Calculated properties

trigonal Al4In2As3Sb3 (P3m1, No. 156), Sn_Sb (site 3 of 3), 1 in every 12 substituted; r2SCAN; substitution energy 0.73 eV
chalcopyrite InCuTe2, Zr_In, 1 in every 10 substituted; HSE06; computed ε(lowest unoccupied) − ε(highest occupied) 0.695 eV; net magnetic moment of the simulation cell (spin only) 1 μ_B
orthorhombic WSiGe (Amm2, No. 38); PET-OMAD-S (machine-learned potential) (remark: doubtful: the cell and its end members may not have kept one structure); mixing energy relative to WSi2 and WGe2 in the Cmcm structure 27.68 meV per atom
La5Ga2 (Ibam); PBEsol (remark: without LO-TO splitting); highest Γ-point phonon frequency 147 cm-1